Task: estimate the r²SCAN+rVV10 result for the band of the antisymmetric deformation of CH3 bonded to N (mixed with the umbrella of CH3 bonded to N; 12 modes per cell) at the reacting site after the step B-O-H* + Hf(NMe2)4 → B-O-Hf(NMe2)3* + HNMe2 (earlier: BCl3 binds at O-H and loses Cl as HCl, then H2O replaces the grafted group's Cl with OH, releasing HCl (twice)) on α-cristobalite SiO2(101) with 4.9 single silanols per nm² (1.6 nm² cell) (remark: such values missed their lab check in r2SCAN+rVV10; the product may have lower forms).
Answer: lowest harmonic frequency in the band 1449 cm⁻¹ and ω_harm (highest mode of the band) 1510 cm⁻¹

Task: estimate the r²SCAN+rVV10 result for the band of the bend of SiH bonded to three Si (8 modes per cell) beside the reacting site before the step BCl3(g) → BCl2* + Cl* (at two bonded surface atoms (bare Si and bare Si)) on otherwise H-saturated Si(110) surface (simulation cell of 1.3 nm²).
Answer: lowest harmonic frequency in the band 602 cm⁻¹ and ω_harm (highest mode of the band) 652 cm⁻¹